We ran r²SCAN ΔSCF on interstitial Au in α-quartz SiO2 [P3221] (charge +1, atom: O with 2 Si at 1.68 to 1.69 Å and 1 Au at 2.07 Å, 2.1 Å from the defect) (remark: such values missed their lab check) and found that its EB(O 1s) − EB(O 1s, perfect crystal) is 1.85 eV, its initial-state contribution to the O 1s core-level shift relative to the perfect crystal is 2.47 eV and its final-state contribution to the O 1s core-level shift relative to the perfect crystal is -0.62 eV. We ran LAK ΔSCF on r²SCAN geometries on an O atom (neighbours Ga at 1.89 Å (which has 4 O), Ga at 2.04 Å (5 O), Zn at 2.08 Å (4 O), Zn at 2.16 Å (4 O); 3.71 Å from the defect) at an O vacancy (charge +2; the missing O was bonded to 1 Ga and 2 Zn; nearest metals Zn at 2.3 Å, Zn at 3.0 Å, Ga at 3.4 Å, Zn at 3.5 Å and Ga at 3.6 Å) in amorphous InGaZnO4 (remark: not checked against measurements; a learned potential made the glass; includes a lasting rearrangement of the glass; without the cell's charged background, about 0.2 eV higher per unit of positive charge) and found that its ΔEB(O 1s) with respect to the pristine-film O average is 0.72 eV. When an O atom (neighbours Zn at 2.02 Å (which has 4 O), Zn at 2.04 Å (4 O), In at 2.18 Å (5 O), In at 2.21 Å (6 O)) in amorphous phase of In-Ga-Zn-O with 5:1:3 cation stoichiometry (defect-free, quenched sample 3) is calculated with r²SCAN ΔSCF (remark: not checked against measurements; a learned potential made the glass), the ΔEB(O 1s) with respect to the pristine-film O average is 0.18 eV. We ran HSE06 ΔSCF on an O atom (bonded to 2 Si at 1.66 to 1.68 Å with an angle of 120°; 1.5 Å from the defect's centre; 0.3 Å into the Si from the interface) at a Si vacancy (charge 0; 1.0 Å into the Si from the interface) in a stack of (110)Si/SiO2 structure (remark: atoms' shifts narrowly missed their lab check; one small model of the interface; atoms move off their sites) and found that its change in the same atom's O 1s binding energy on introducing the defect is 0.23 eV. When an O atom (bonded to 3 Ga at 1.86 to 1.93 Å; 4.7 Å into the amorphous InGaZnO4 from the interface) in a stack of amorphous HfO2 on amorphous InGaZnO4 is calculated with PBEsol ΔSCF on HSE06 geometries (remark: atoms' shifts narrowly missed their lab check; one small model of the interface), the core-level shift (CLS) of O 1s from its mean binding energy at interior sites of the amorphous InGaZnO4 is 1.01 eV, the ΔEB(O 1s, initial state) relative to the amorphous InGaZnO4 interior mean is 0.77 eV and the final-state screening component of the O 1s XPS shift from the mean line in the bulk-like region of the amorphous InGaZnO4 is 0.24 eV. When an O atom (bonded to 2 In at 1.97 to 2.01 Å and 1 Zn at 1.98 Å; 3.7 Å from the defect's centre; 1.0 Å into the amorphous InGaZnO4 from the interface) at an O vacancy with added H (charge +2; spin moment 1 μB; 1.4 Å into the amorphous InGaZnO4 from the interface) in a stack of bilayer of a-SiO2 on top of a-InGaZnO4 is calculated with r²SCAN ΔSCF on HSE06 geometries (remark: atoms' shifts narrowly missed their lab check; one small model of the interface; the mean of any spin-split line; includes a wider rearrangement of the stack; atoms move off their sites; the passivant doesn't stay bonded at the defect), the change in the same atom's O 1s binding energy on introducing the defect is 0.33 eV. We ran LAK ΔSCF on r²SCAN geometries on an O atom (neighbours Zn at 1.97 Å (which has 4 O), Zn at 2.01 Å (5 O), Zn at 2.05 Å (5 O), In at 2.10 Å (6 O)) in amorphous phase of In-Ga-Zn-O with 1:3:6 cation stoichiometry (defect-free, quenched sample 1) (remark: not checked against measurements; a learned potential made the glass) and found that its ΔEB(O 1s) with respect to the pristine-film O average is -0.38 eV. We ran r²SCAN ΔSCF on HSE06+D3(BJ) geometries on an O atom (bonded to 2 Hf at 1.98 to 2.00 Å with an angle of 103°; 0.0 Å from the defect's centre; 1.6 Å into the amorphous HfO2 from the interface) at an O dangling bond (backed by two Hf) (charge -1; 1.6 Å into the amorphous HfO2 from the interface) in a stack of non-crystalline HfO2 on top of a single WSe2 monolayer (remark: atoms' shifts narrowly missed their lab check; one small model of the interface) and found that its change in the same atom's O 1s binding energy on introducing the defect is -2.79 eV. When an O atom (bonded to 2 Ge at 1.74 to 1.75 Å with an angle of 142°; 5.0 Å into the amorphous GeO2 from the interface) in a stack of GeO2 on (001) germanium (model 2) is calculated with PBEsol ΔSCF on HSE06 geometries (remark: atoms' shifts narrowly missed their lab check; one small model of the interface), the core-level shift (CLS) of O 1s from its mean binding energy at interior sites of the amorphous GeO2 is -0.13 eV, the ΔEB(O 1s, initial state) relative to the amorphous GeO2 interior mean is -0.09 eV and the final-state screening component of the O 1s XPS shift from the mean line in the bulk-like region of the amorphous GeO2 is -0.04 eV. We ran r²SCAN ΔSCF on P on O's site in β-Ga2O3 [C2/m] (charge +1, on the O site with 3 Ga at 1.84 to 1.94 Å, atom: O with 1 P at 1.74 Å and 2 Ga at 2.00 Å, 1.7 Å from the defect) (remark: such values missed their lab check) and found that its O 1s core-level shift relative to the same site in the perfect crystal is 2.24 eV, its O 1s core-level shift with respect to the site-averaged pristine bulk value is 2.36 eV, its initial-state O 1s binding-energy shift with respect to the corresponding site in the pristine crystal is 2.59 eV and its final-state term of the O 1s CLS (referenced to the equivalent site in the defect-free bulk) is -0.35 eV. When an O atom (neighbours Zn at 1.99 Å (which has 4 O), In at 2.06 Å (4 O), In at 2.18 Å (5 O), In at 2.44 Å (5 O); 2.7 Å from the defect) at an O vacancy (charge 0; the missing O was bonded to 2 In and 1 Zn; nearest metals Zn at 1.6 Å, In at 1.9 Å, In at 2.3 Å, Zn at 2.7 Å and Zn at 3.1 Å) in amorphous indium zinc oxide with an atomic In:Zn ratio of 1:3 is calculated with r²SCAN ΔSCF (remark: not checked against measurements; a learned potential made the glass; it may ionize in a larger cell), the ΔEB(O 1s) with respect to the pristine-film O average is -0.16 eV. We ran r²SCAN ΔSCF on HSE06+D3(BJ) geometries on an O atom (bonded to 1 H at 0.97 Å and 2 Hf at 2.10 to 2.17 Å; bonded to the added H; 1.1 Å into the amorphous HfO2 from the interface) at interstitial H (charge +1; 0.2 Å into the amorphous HfO2 from the interface) in a stack of non-crystalline HfO2 on top of a single MoS2 monolayer (remark: atoms' shifts narrowly missed their lab check; one small model of the interface) and found that its ΔBE(O 1s) vs. the interior mean of defect-free amorphous HfO2 is 1.62 eV. We ran HSE06 ΔSCF on an O atom (bonded to 3 Si at 1.77 to 1.81 Å; 1.8 Å from the defect's centre; 3.7 Å into the amorphous SiO2 from the interface) at a Si dangling bond (backed by three O) (charge +1; 4.0 Å into the amorphous SiO2 from the interface) in a stack of SiO2/Si0.75Ge0.25(110) stack with the Si0.75Ge0.25 coherently strained to silicon (remark: atoms' shifts narrowly missed their lab check; one small model of the interface; atoms move off their sites) and found that its ΔBE(O 1s) vs. the interior mean of defect-free amorphous SiO2 is 2.69 eV. When an O atom (neighbours Ga at 1.82 Å (which has 4 O), In at 2.07 Å (5 O), In at 2.17 Å (5 O)) in amorphous In-Ga-Zn oxide (In:Ga:Zn = 2:1:1) (defect-free, quenched sample 5) is calculated with r²SCAN ΔSCF (remark: not checked against measurements; a learned potential made the glass), the ΔEB(O 1s) with respect to the pristine-film O average is 0.08 eV. We ran HSE06 ΔSCF on an O atom (bonded to 1 Hf at 2.02 Å and 2 Zr at 2.16 to 2.23 Å; 1.9 Å into the amorphous Hf0.5Zr0.5O2 from the SiO2/Hf0.5Zr0.5O2 interface nearest the channel's lower face) in a stack of Hf0.5Zr0.5O2/SiO2/Si(001) (remark: atoms' shifts narrowly missed their lab check; one small model of the interface; includes this model's interface dipole) and found that its O 1s XPS chemical shift referenced to the mean line in the interior of the amorphous SiO2 above the channel is -1.79 eV. We ran PBEsol ΔSCF on r²SCAN geometries on an O atom (bonded to 3 Al at 1.76 to 1.92 Å; 4.1 Å into the amorphous Al2O3 from the electrode's outer plane) in a stack of amorphous Al2O3 between TiN(001) electrodes (remark: atoms' shifts narrowly missed their lab check; one small model of the interface; the stack has a lower, rebuilt form; the shift's zero is unsure by a few tenths of an eV) and found that its oxygen 1s binding energy minus its average over the amorphous Al2O3 region 3 to 5.5 Å away from the metal is -0.46 eV, its O 1s core-level shift in the initial-state approximation with respect to the mean line in the amorphous Al2O3 between 3 and 5.5 Å from the metal is -0.33 eV and its screening contribution to the O 1s binding energy shift relative to the average at 3–5.5 Å from the metal in amorphous Al2O3 is -0.13 eV.